First-principles data

According to r2SCAN+rVV10, harmonic, K2Na2BaSb2 (space group R-3m) (element: Ba) has a one-dimensional root-mean-square displacement of barium at 298 K from dispersion-corrected r2SCAN of 0.180 angstrom.